Calculated properties

low-density non-crystalline InGaZnO$_4$ (mass density 5.24 g/cm³), O atom (bonded to 3 Ga; 3.21 Å from the defect) at interstitial H (charge +1; as a hydroxyl; nearest metals Ga at 2.3 Å, Zn at 2.5 Å, In at 2.6 Å, Ga at 2.8 Å and Zn at 3.4 Å); HSE06 on r2SCAN geometries (remark: such values missed their lab check; a learned potential made the glass; includes a lasting rearrangement of the glass); ¹⁷O quadrupole coupling constant (C_Q) 5.06 MHz